DFT results

Calculations on Ba3HfTi2O9 (Cmmm, orthorhombic) (uniaxial strain ∥ [100]: -1%) with DFT (PBE) yield a cell length a of 5.717 angstrom, a cell parameter along the b axis of 17.35 angstrom, a c-axis lattice parameter of 4.119 angstrom, a mass per unit volume of 6.748 g/cm³, a mean nearest-neighbour (NN) spacing of 2.174 angstrom and a shortest center-to-vertex distance in the Hf coordination polyhedron of 2.060 angstrom.

With DFT (PBEsol), we obtain for In2Se (Pn-3m, cubic) an atomic volume of 49.1 Å³ per atom.

Calculations on InAl4 (R-3m) with PET-OMat-S (machine-learned potential) yield a B_0 of 57 GPa.

Calculations on NbMoGa10 (R-3, rhombohedral) with SevenNet-0 (machine-learned potential) yield a lowest optical phonon frequency at Γ (imaginary shown as negative) of 40.28 cm⁻¹.

Calculations on Y4Sc3InN8 (P2/m, monoclinic) (uniaxial strain ∥ [001]: -1%) with DFT (PBEsol) yield a computed lowest direct bandgap of 0.319 eV.

With DFT (PBE), we obtain for HfMoC (P3m1) a cell length a of 3.138 angstrom, a c-axis lattice parameter of 5.007 angstrom, a mass per unit volume of 11.14 g/cm³ and a mean nearest-neighbour (NN) spacing of 2.188 angstrom.

With PET-OMat-S+D3(BJ) (machine-learned potential), we obtain for Na2Pb2Cl3I3 (P-4m2, tetragonal) (pressure: 1 GPa) an atomic volume of 38.9 Å³ per atom.

With DFT (r2SCAN), we obtain for ZrW2TaSi4 (Pm, monoclinic) a DOS near E_F (about ±0.2 eV) of 0.583 states/eV per atom.

With PET-MAD-S 1.6 (machine-learned potential), we obtain for GaAlAs2 (P3m1, trigonal) a B_0 of 67 GPa.

With PET-OMAD-S (machine-learned potential), we obtain for Sn3Ge5 (Pm, monoclinic) ((001) biaxial strain, ε = +1%) a strain energy per atom of 1.644 meV per atom and a ⟨σ_∥⟩ (tension positive) of 0.948 GPa.

Calculations on TaNbAsP (Imm2) (+1.6% biaxial strain in the (001) plane) with DFT (PBE) yield a DOS near E_F (about ±0.2 eV) of 0.182 states/eV per atom, a strain energy per atom of 8.716 meV per atom and a ⟨σ_∥⟩ (tension positive) of 5.267 GPa.

Calculations on CsSrBrCl2 (P4/mmm, tetragonal) with PET-MAD-S 1.6 (machine-learned potential) yield a second-order elastic constant C44 of 5.89 GPa.